Calculated properties

Within optB86b-vdW, a stack of α-In2Se3-type Ga2Se3 (fourfold side down), α-In2Se3-type Ga2Se3 (fourfold side down) and α-In2Se3-type Ga2Se3 (fourfold side up) (bottom to top) in AbBcA BaAcB AcBbA stacking (stacking listed bottom to top, anions in uppercase) (remark: not checked against measurements; rough, as the gap is nearly or fully closed; sensitive to the choice of valence shells) is found to have an Eb per interface of 20.43 meV Å⁻².

gaseous Ga(EtCp)Me (name: (ethylcyclopentadienyl)(methyl)gallium) was studied in binary-encounter-Bethe (BEB) theory on G0W0 levels//ωB97X-D3(BJ) (remark: this method missed its lab check), where its maximum total EI cross section equals 25.0 Å².

Within r2SCAN, an O-vacancy center plus extra S in the near-interface region of the HfO₂/Si(001) structure (0.3 Å from the upper (001) face of Si, interface 1, into amorphous HfO₂) (remark: one site in one model; not checked against measurements) is found to have a binding energy of S relative to a free S atom (positive if bound), charge state +1 before and after binding of 5.28 eV.

the wet acid-etch step in which aqueous H₃O⁺ hydrolyses the Si-O bond of Si(CH₂Cl)(CH₃)₂-OSiH₃ (silylated oxide or low-k film cluster model) (3 additional explicit water molecules, 1 M etchant, direct pathway without adduct formation) was studied in LC-ωPBE-D3(BJ)/SMD//B3LYP-D4 (remark: this method missed its lab check; probably too high, as the hydronium must stay beside the bond), where its Gibbs free energy of the reactant complex relative to the separated reactants at 25 °C equals 34.3 kJ/mol, its relative free energy of the transition state with respect to the separated reactants, one Si-O bond forms, another Si-O bond breaks and H transfers, 25 °C equals 99.0 kJ/mol and its ΔGPC relative to isolated reactants (T = 25 °C) equals 52.9 kJ/mol.

Within r2SCAN on HSE06 geometries, a Sr-on-Ga substitution in wurtzite GaN [P6₃mc] (charge +1, spin 1, about Cs symmetry, nucleus: Ga with 4 N at 1.93 to 1.95 Å, 3.33 Å from the atom with the most spin, mean of 2 alike) is found to have a CQ(⁶⁹Ga) of -4.00 MHz and a Voronoi atomic spin population ρ of -0.002 electrons.

An O vacancy (charge +2; 2.4 Å into the amorphous InGaZnO4 from the interface; nearest its centre are O at 2.1 Å, In at 2.2 Å and O at 2.4 Å) in a stack of amorphous HfO₂ film on amorphous InGaZnO₄ was studied in PBEsol on HSE06 geometries (remark: atoms' shifts narrowly missed their lab check; one small model of the interface; includes a wider rearrangement of the stack; atoms move off their sites), where its initial-state ΔBE(O 1s) due to the defect (single atom, lower ΔBE of 2 site types 3.1 Å from defect center) equals 0.17 eV, its defect-induced O 1s core-level binding energy shift (initial-state approximation, single atom at 3.1 Å from the defect centre, higher-valued of 2 groups there) equals 0.43 eV, its initial-state Zn 2p BE with the defect minus that without it, for one atom 3.2 Å from the defect center equals -0.09 eV, its initial-state O 1s BE with the defect minus that without it, for one atom 3.2 Å from the defect center equals 0.06 eV, its initial-state ΔBE(O 1s) due to the defect (single atom, lower ΔBE of 2 site types 3.3 Å from defect center) equals -0.41 eV and its defect-induced O 1s core-level binding energy shift (initial-state approximation, single atom at 3.3 Å from the defect centre, higher-valued of 2 groups there) equals 1.14 eV.

A complex of a Cl-on-O substitution and a Si-on-Zr substitution in monoclinic O₂Zr [P2₁/c] (charge 0, spin 1/2, on the O site with 3 Zr at a mean 2.09 Å, about C1 symmetry, nucleus: Zr with 6 O at 2.11 to 2.30 Å and 1 Cl at 2.54 Å, with the most spin) was studied in HSE06 (remark: this charge is never the stable one), where its Voronoi atomic spin population ρ equals 0.353 electrons, its s-orbital spin population in the atom's PAW sphere equals 0.026 electrons, its d-orbital spin population in the atom's PAW sphere equals 0.259 electrons and its Nf↑ − Nf↓ in the atom's PAW sphere equals 0.001 electrons.

Within r2SCAN ΔSCF on r2SCAN+rVV10 geometries, a C atom (bonded to 3 H and C; one of 2 alike) of intact adsorbed Hf(MeCp)2Me(OMe) on am-Al₂O₃ with a surface OH concentration of 7.2 per nm² (θ = 0.45 nm⁻²) (remark: its lab check passed, but had no case like this; one small patch, and a learned potential made the glass; the surface is metastable, as it has a lower form; a bond of the surface opens) is found to have a binding energy Eb of the carbon 1s level with respect to the vacuum level of the surface without adsorbates (calibrated to one measured line) of 290.02 eV.

Within r2SCAN, N_O-H complex near the a-Al₂O₃/a-InGaZnO₄ interface (z = 0.6 Å into amorphous InGaZnO₄, with z = 0 at interface 2) (remark: one site in one model; one charge is only metastable; the glass itself may hold the carrier; the passivant doesn't stay bonded at the defect; includes a wider rearrangement of the stack; an unsure charge correction; the same calculation in HSE06 missed its lab check) is found to have a +3/+2 trap level above the valence band edge of amorphous InGaZnO₄ of -0.01 eV.

Within optB86b-vdW on r2SCAN geometries, W hopping between interstitial positions in CZr [Fm3̄m] (remark: not checked against measurements) is found to have a migration barrier in all three dimensions of 1.02 eV and a formation energy of the highest transition state for W migration, referenced to bulk W of 9.88 eV.

A complex of an In-on-Hf substitution and a Nb-on-Hf substitution in baddeleyite-type HfO₂ (charge -1, spin 1/2, about C1 symmetry, nucleus: O with 1 Nb at 1.94 Å, 1 Hf at 2.10 Å and 1 In at 2.13 Å, 1.94 Å from the atom with the most spin) was studied in HSE06, where its ¹⁷O principal hyperfine coupling constant (smallest in magnitude) equals -4.12 MHz, its ¹⁷O principal hyperfine coupling constant (middle by magnitude) equals 6.46 MHz, its ¹⁷O HFC principal value Aii (greatest in magnitude) equals 11.4 MHz and its core contribution to the ¹⁷O Fermi contact term equals 0.06 MHz.

an individual W adatom at the Mg(0001) B-step with triangular microfacets was studied in r2SCAN+rVV10 (remark: this method missed its lab check on metal adatoms; the adatom is metastable, as it's lower once it enters or rearranges the surface; functionals disagree on its spin), where its adatom adsorption energy at the lower step edge, referenced to the isolated atom (negative if bound) equals -3.440 eV.

Niobium impurity atoms dissolved in Si₂Ta [P6₂22] (element-rich limits at μi = μi(pure element) or where a vacancy formation energy reaches zero, other compounds neglected) was studied in PBEsol on r2SCAN geometries (remark: not checked against measurements), where its activation energy for interstitial diffusion at equilibrium under Ta-rich conditions, referenced to the most stable site equals 6.59 eV and its activation energy for interstitial diffusion at equilibrium under Si-rich conditions, referenced to the most stable site equals 8.34 eV.

An ordered monolayer of the carboxylic acid C9H18O2 (R-COOH → RCOO* + ½ H2, R = octyl) on uncoated RuAl(110) substrate (surface density 3.19 molecules per nm², 2 in each cell) was studied in rev-vdW-DF2 (remark: this kind of calculation missed its lab check; r2SCAN+rVV10's magnetism here may be an artefact; such tilts were far too large), where its average tilt of the tails away from the perpendicular to the surface equals 56.5 deg.

the reaction Ni(CH2CHCH2)Cp(g) + 21/2 O2(g) → Ni(s) + 8 CO2(g) + 5 H2O(g) was studied in CCSD(T) with measured sublimation enthalpies, where its reaction enthalpy at 298 K equals -47.02 eV.

Within r2SCAN, CdTe [F-43m] (in shear on (001) along [100], other stresses relaxed) is found to have a τ_true at shear strain γ = 1.4% of 0.28 GPa, a τ_true at shear strain γ = 3.5% of 0.70 GPa, a τ_true at shear strain γ = 7% of 1.40 GPa, a τ_true at shear strain γ = 10.5% of 2.10 GPa, a τ_true at shear strain γ = 14% of 2.80 GPa and a τ_true at shear strain γ = 17.5% of 3.48 GPa.